{"formula": "H_i defect in amorphous In-Ga-Zn oxide, cation ratio In:Ga:Zn = 5:1:3", "case": "electron chemical potential at the CBM, ½H2 as the reservoir", "xc": "HSE06", "remark": "a learned potential made the glass; the activation energy is too high, to judge by measurements", "sample-to-sample σ of the lowest-site formation energy plus long-range migration barrier, q = +1 [eV]": 0.04}
{"formula": "an O vacancy in amorphous In-Ga-Zn oxide (In:Ga:Zn = 2:1:3)", "case": "Fermi level at the conduction band minimum, against ½O2", "xc": "HSE06", "remark": "a learned potential made the glass; not checked against measurements", "sample-to-sample σ of the lowest-site formation energy plus long-range migration barrier, q = +2 [eV]": 0.32}
{"formula": "an O vacancy in amorphous In-Zn oxide (In:Zn = 1:1)", "case": "Fermi level at the conduction band minimum, against ½O2", "xc": "HISS", "remark": "a learned potential made the glass; not checked against measurements", "sample-to-sample σ of the lowest-site formation energy plus long-range migration barrier, q = +2 [eV]": 0.32}
{"formula": "oxygen vacancy (V_O) in low-density amorphous InGaZnO4 (ρ = 5.24 g/cm³)", "case": "electron chemical potential at the CBM, ½O2 as the reservoir", "xc": "r2SCAN", "remark": "a learned potential made the glass; not checked against measurements", "sample-to-sample σ of the lowest-site formation energy plus long-range migration barrier, q = +2 [eV]": 0.26}
{"formula": "V_O in amorphous In-Ga-Zn-O (In:Ga:Zn = 1:2:1 at. ratio)", "case": "electron chemical potential at the CBM, ½O2 as the reservoir", "xc": "HISS", "remark": "a learned potential made the glass; not checked against measurements", "sample-to-sample σ of the lowest-site formation energy plus long-range migration barrier, q = +2 [eV]": 0.33}
{"formula": "H_i defect in amorphous In-Ga-Zn oxide, cation ratio In:Ga:Zn = 10:1:1", "case": "electron chemical potential at the CBM, ½H2 as the reservoir", "xc": "HSE06", "remark": "a learned potential made the glass; the activation energy is too high, to judge by measurements", "sample-to-sample σ of the lowest-site formation energy plus long-range migration barrier, q = +1 [eV]": 0.09}
{"formula": "H_i defect in amorphous In-Ga-Zn oxide, cation ratio In:Ga:Zn = 2:2:1", "case": "electron chemical potential at the CBM, ½H2 as the reservoir", "xc": "DD-PBE0", "remark": "a learned potential made the glass; the activation energy is too high, to judge by measurements", "sample-to-sample σ of the lowest-site formation energy plus long-range migration barrier, q = +1 [eV]": 0.11}
{"formula": "interstitial H in amorphous In-Zn oxide (In:Zn = 5:1)", "case": "Fermi level at the conduction band minimum, against ½H2", "xc": "HSE06 (relaxed in HSE06)", "remark": "a learned potential made the glass; the activation energy is too high, to judge by measurements", "sample-to-sample σ of the lowest-site formation energy plus long-range migration barrier, q = +1 [eV]": 0.10}
{"formula": "O vacancy in amorphous In–Ga–O with a cation ratio In:Ga of 1:1", "case": "electron chemical potential at the CBM, ½O2 as the reservoir", "xc": "r2SCAN", "remark": "a learned potential made the glass; not checked against measurements", "sample-to-sample σ of the lowest-site formation energy plus long-range migration barrier, q = +2 [eV]": 0.20}
{"formula": "V_O in amorphous In-Ga-Zn-O (In:Ga:Zn = 2:1:1 at. ratio)", "case": "electron chemical potential at the CBM, ½O2 as the reservoir", "xc": "HISS", "remark": "a learned potential made the glass; not checked against measurements", "sample-to-sample σ of the lowest-site formation energy plus long-range migration barrier, q = +2 [eV]": 0.30}
{"formula": "O vacancy in amorphous In–Zn–O with a cation ratio In:Zn of 1:2", "case": "electron chemical potential at the CBM, ½O2 as the reservoir", "xc": "HSE06 (relaxed in HSE06)", "remark": "a learned potential made the glass; not checked against measurements", "sample-to-sample σ of the lowest-site formation energy plus long-range migration barrier, q = +2 [eV]": 0.33}
{"formula": "interstitial H in amorphous Ga-Zn oxide (Ga:Zn = 1:2)", "case": "Fermi level at the conduction band minimum, against ½H2", "xc": "DD-PBE0", "remark": "a learned potential made the glass; the activation energy is too high, to judge by measurements", "sample-to-sample σ of the lowest-site formation energy plus long-range migration barrier, q = +1 [eV]": 0.13}
{"formula": "O vacancy in amorphous In–Zn–O with a cation ratio In:Zn of 2:1", "case": "electron chemical potential at the CBM, ½O2 as the reservoir", "xc": "DD-PBE0", "remark": "a learned potential made the glass; not checked against measurements", "sample-to-sample σ of the lowest-site formation energy plus long-range migration barrier, q = +2 [eV]": 0.17}
{"formula": "V_O in amorphous In-Ga-Zn-O (In:Ga:Zn = 2:3:1 at. ratio)", "case": "electron chemical potential at the CBM, ½O2 as the reservoir", "xc": "HSE06", "remark": "a learned potential made the glass; not checked against measurements", "sample-to-sample σ of the lowest-site formation energy plus long-range migration barrier, q = +2 [eV]": 0.18}
{"formula": "an O vacancy in amorphous In-Ga-Zn oxide (In:Ga:Zn = 1:4:1)", "case": "Fermi level at the conduction band minimum, against ½O2", "xc": "r2SCAN", "remark": "a learned potential made the glass; not checked against measurements", "sample-to-sample σ of the lowest-site formation energy plus long-range migration barrier, q = +2 [eV]": 0.29}